DFT results

[LAK] NiMgGe (Pnma, #62) (remark: not checked against measurements): specific Sharvin conductance, (001) plane = 0.486 ×10¹⁵ S/m², specific Sharvin conductance, (100) plane = 0.407 ×10¹⁵ S/m², specific Sharvin conductance, (010) plane = 0.641 ×10¹⁵ S/m², specific Sharvin conductance, (110) plane = 0.587 ×10¹⁵ S/m², specific Sharvin conductance, (101) plane = 0.467 ×10¹⁵ S/m², specific Sharvin conductance, (011) plane = 0.625 ×10¹⁵ S/m²
[TASK] Ru₃ScC (Pm3̄m, #221) (remark: not checked against measurements): specific Sharvin conductance, (001) plane = 0.648 ×10¹⁵ S/m², specific Sharvin conductance, (110) plane = 0.585 ×10¹⁵ S/m², specific Sharvin conductance, (111) plane = 0.592 ×10¹⁵ S/m², ballistic conductance per area, mean over all planes = 0.606 ×10¹⁵ S/m²
[r²SCAN] Co₆LiGe₆ (P6/mmm, #191), r2SCAN structure: specific Sharvin conductance, (0001) plane = 0.814 ×10¹⁵ S/m², specific Sharvin conductance, (101̄0) plane = 0.249 ×10¹⁵ S/m², specific Sharvin conductance, (112̄0) plane = 0.251 ×10¹⁵ S/m², specific Sharvin conductance, (101̄1) plane = 0.475 ×10¹⁵ S/m²
[GGA-PBEsol] AlPt₂Mg₃ (Fd3̄m, #227), r2SCAN structure: specific Sharvin conductance, (001) plane = 0.403 ×10¹⁵ S/m², specific Sharvin conductance, (110) plane = 0.420 ×10¹⁵ S/m², specific Sharvin conductance, (111) plane = 0.407 ×10¹⁵ S/m²
[GGA-PBEsol] InAgLi₂ (F4̄3m, #216) (remark: not checked against measurements): specific Sharvin conductance, (001) plane = 0.790 ×10¹⁵ S/m², specific Sharvin conductance, (110) plane = 0.767 ×10¹⁵ S/m², specific Sharvin conductance, (111) plane = 0.790 ×10¹⁵ S/m², ballistic conductance per area, mean over all planes = 0.782 ×10¹⁵ S/m²
[r²SCAN] Ni₂BaSi₂ (Cmcm, #63), r2SCAN structure, axes b < a < c: specific Sharvin conductance, (111) plane = 0.313 ×10¹⁵ S/m²
[r²SCAN + spin-orbit coupling] Co₂ZrSi₂ (I4/mmm, #139), r2SCAN structure: specific Sharvin conductance, (001) plane = 0.732 ×10¹⁵ S/m², specific Sharvin conductance, (100) plane = 0.494 ×10¹⁵ S/m², specific Sharvin conductance, (110) plane = 0.477 ×10¹⁵ S/m², specific Sharvin conductance, (101) plane = 0.532 ×10¹⁵ S/m², specific Sharvin conductance, (111) plane = 0.506 ×10¹⁵ S/m²
[LAK] C15 LaNi2 (Fd-3m), r2SCAN structure: specific Sharvin conductance, (001) plane = 0.408 ×10¹⁵ S/m², specific Sharvin conductance, (110) plane = 0.460 ×10¹⁵ S/m², specific Sharvin conductance, (111) plane = 0.482 ×10¹⁵ S/m²
[GGA-PBEsol] Ti2CS (P63/mmc), r2SCAN structure: specific Sharvin conductance, (0001) plane = 0.219 ×10¹⁵ S/m², specific Sharvin conductance, (101̄0) plane = 0.266 ×10¹⁵ S/m², specific Sharvin conductance, (112̄0) plane = 0.269 ×10¹⁵ S/m², specific Sharvin conductance, (101̄1) plane = 0.267 ×10¹⁵ S/m²
[r²SCAN] Lu₃BC₃ (Cmcm, #63), r2SCAN structure, axes a < b < c: specific Sharvin conductance, (111) plane = 0.140 ×10¹⁵ S/m²
[HSE06] NiScC₂ (P4/nmm, #129), r2SCAN structure: specific Sharvin conductance, (001) plane = 0.540 ×10¹⁵ S/m², specific Sharvin conductance, (100) plane = 0.511 ×10¹⁵ S/m², specific Sharvin conductance, (110) plane = 0.542 ×10¹⁵ S/m², specific Sharvin conductance, (101) plane = 0.524 ×10¹⁵ S/m², specific Sharvin conductance, (111) plane = 0.541 ×10¹⁵ S/m²
[r²SCAN] Al₂Ba (Fd3̄m, #227), r2SCAN structure: specific Sharvin conductance, (001) plane = 0.495 ×10¹⁵ S/m², specific Sharvin conductance, (110) plane = 0.505 ×10¹⁵ S/m², specific Sharvin conductance, (111) plane = 0.506 ×10¹⁵ S/m²
[LAK] V₂P (Pnma, #62), r2SCAN structure, axes b < a < c: specific Sharvin conductance, (111) plane = 0.594 ×10¹⁵ S/m²
[LAK] Nb5Ge3B (P63/mcm), r2SCAN structure: specific Sharvin conductance, (0001) plane = 0.542 ×10¹⁵ S/m², specific Sharvin conductance, (101̄0) plane = 0.431 ×10¹⁵ S/m², specific Sharvin conductance, (112̄0) plane = 0.434 ×10¹⁵ S/m², specific Sharvin conductance, (101̄1) plane = 0.490 ×10¹⁵ S/m²
[GGA-PBEsol] RuLuB₂ (Pnma, #62), r2SCAN structure, axes b < a < c: specific Sharvin conductance, (111) plane = 0.364 ×10¹⁵ S/m²
[r²SCAN] Pt₅Ca (P6/mmm, #191), r2SCAN structure: specific Sharvin conductance, (0001) plane = 0.722 ×10¹⁵ S/m², specific Sharvin conductance, (101̄0) plane = 0.514 ×10¹⁵ S/m², specific Sharvin conductance, (112̄0) plane = 0.525 ×10¹⁵ S/m², specific Sharvin conductance, (101̄1) plane = 0.706 ×10¹⁵ S/m²
[GGA-PBEsol] LaRh3Ga2 (P6/mmm), r2SCAN structure: specific Sharvin conductance, (0001) plane = 0.952 ×10¹⁵ S/m², specific Sharvin conductance, (101̄0) plane = 0.387 ×10¹⁵ S/m², specific Sharvin conductance, (112̄0) plane = 0.383 ×10¹⁵ S/m², specific Sharvin conductance, (101̄1) plane = 0.846 ×10¹⁵ S/m²
[GGA-PBEsol] TaCoB2 (Pnma), r2SCAN structure, axes b < a < c: specific Sharvin conductance, (001) plane = 0.281 ×10¹⁵ S/m², specific Sharvin conductance, (100) plane = 0.247 ×10¹⁵ S/m², specific Sharvin conductance, (010) plane = 0.281 ×10¹⁵ S/m², specific Sharvin conductance, (110) plane = 0.284 ×10¹⁵ S/m², specific Sharvin conductance, (101) plane = 0.272 ×10¹⁵ S/m², specific Sharvin conductance, (011) plane = 0.287 ×10¹⁵ S/m²
[r²SCAN + spin-orbit coupling] B2 AuSc, r2SCAN structure (remark: the lattice has imaginary phonons at 295 K in one or more functionals): specific Sharvin conductance, (001) plane = 0.648 ×10¹⁵ S/m², specific Sharvin conductance, (110) plane = 0.735 ×10¹⁵ S/m², specific Sharvin conductance, (111) plane = 0.788 ×10¹⁵ S/m²
[GGA-PBEsol] Heusler Cu2HfAl (Fm-3m) (remark: not checked against measurements): specific Sharvin conductance, (001) plane = 0.602 ×10¹⁵ S/m², specific Sharvin conductance, (110) plane = 0.640 ×10¹⁵ S/m², specific Sharvin conductance, (111) plane = 0.680 ×10¹⁵ S/m², ballistic conductance per area, mean over all planes = 0.644 ×10¹⁵ S/m²
[r²SCAN] Ga₅Zr₃ (Cmcm, #63), r2SCAN structure, axes b < a < c: specific Sharvin conductance, (111) plane = 0.323 ×10¹⁵ S/m²
[GGA-PBEsol] TlPt₅Si (P4/mmm, #123), r2SCAN structure: specific Sharvin conductance, (001) plane = 0.453 ×10¹⁵ S/m², specific Sharvin conductance, (100) plane = 0.557 ×10¹⁵ S/m², specific Sharvin conductance, (110) plane = 0.555 ×10¹⁵ S/m², specific Sharvin conductance, (101) plane = 0.546 ×10¹⁵ S/m², specific Sharvin conductance, (111) plane = 0.557 ×10¹⁵ S/m²
[HSE06] Rh2Si (Pnma), r2SCAN structure, axes b < a < c: specific Sharvin conductance, (001) plane = 0.512 ×10¹⁵ S/m², specific Sharvin conductance, (100) plane = 0.428 ×10¹⁵ S/m², specific Sharvin conductance, (010) plane = 0.430 ×10¹⁵ S/m², specific Sharvin conductance, (110) plane = 0.437 ×10¹⁵ S/m², specific Sharvin conductance, (101) plane = 0.466 ×10¹⁵ S/m², specific Sharvin conductance, (011) plane = 0.465 ×10¹⁵ S/m²
[r²SCAN] Bi₂K (Fd3̄m, #227), r2SCAN structure (remark: without dispersion, so weakly bound layers or chains may lie too far apart): specific Sharvin conductance, (001) plane = 0.517 ×10¹⁵ S/m², specific Sharvin conductance, (110) plane = 0.525 ×10¹⁵ S/m², specific Sharvin conductance, (111) plane = 0.470 ×10¹⁵ S/m²